Computed values

When the (010) surface plane of Ge$_2$NiPd (space group Pmc2$_1$) (without spin polarization) is calculated with r2SCAN, the surface energy per unit area is 1.32 J m⁻².
When the (100) surface plane of sulvanite-type Cu$_3$NbS$_4$ is calculated with r2SCAN, the surface energy per unit area is 0.49 J m⁻².
We ran r2SCAN+U+rVV10 on the (11-20) surface of Cu3MgFe2O8 (space group R-3m) and found that its surface energy per unit area is 1.53 J m⁻².
When the (100) surface of BaLu2Te4 (space group Pnma) is calculated with r2SCAN+rVV10, the surface energy per unit area is 0.57 J m⁻².
We ran r2SCAN on the (112) surface of Ni2MnGa (space group I4/mmm) and found that its surface energy per unit area is 1.68 J m⁻².
We ran r2SCAN on the (001) surface plane of As$_4$BaCsFe$_4$ (space group P4/mmm) and found that its surface energy per unit area is 0.28 J m⁻².
When the (100) surface plane of IrLa$_5$Se$_4$ (space group I4/m) is calculated with r2SCAN, the surface energy per unit area is 0.73 J m⁻².
When the (001) surface of Ba3CdO (space group I4/mcm) is calculated with r2SCAN+rVV10, the surface energy per unit area is 0.51 J m⁻².
We ran r2SCAN on the (0001) surface plane of CNbTi (space group P3m1) and found that its surface energy per unit area is 2.20 J m⁻².
We ran r2SCAN on the (010) surface plane of HfNZr$_2$ (space group C222$_1$) and found that its surface energy per unit area is 2.14 J m⁻².
When the (0001) surface plane of AgO$_6$SbTe (space group P$\bar{3}$1c) is calculated with r2SCAN, the surface energy per unit area is 0.35 J m⁻².
We ran r2SCAN on the (011) surface of Mn2CoGa (space group Imm2) and found that its surface energy per unit area is 1.97 J m⁻².
When the (101) surface of Sc16Al47Si (space group I4/mmm) is calculated with r2SCAN, the surface energy per unit area is 1.30 J m⁻².
We ran r2SCAN on the (141) surface plane of Ca$_3$P$_4$Si$_2$ (space group P2$_1$/c) and found that its surface energy per unit area is 0.73 J m⁻².
We ran r2SCAN+rVV10 on the (010) surface plane of MnPb$_4$Sn$_{11}$Te$_{16}$ (space group Cm) and found that its surface energy per unit area is 0.47 J m⁻².
When the (102) surface plane of Co$_5$Si (space group Pmmn) is calculated with r2SCAN, the surface energy per unit area is 2.00 J m⁻².